* 4H-SiC, Ga-for-C substitution, 4H polytype, hexagonal (h) C site, charge +1, 2 unpaired electrons, no free-carrier scattering, averaged over directions: PBEsol (partly with r2SCAN force constants) + T-matrix and Boltzmann transport (remark: the same calculation in r2SCAN missed its lab check on dopants that give free carriers; the defect's scattering is probably a little low; leaves out scattering by the defect's spin or reorientation; from a small supercell, whose images affect the defect strongly; sensitive to a small gap between the defect's levels) threshold defect concentration (lowering the lattice thermal conductivity at 300 K by 10%) 9e+17 cm⁻³, threshold defect concentration (lowering the lattice thermal conductivity at 300 K by 50%) 2.3e+19 cm⁻³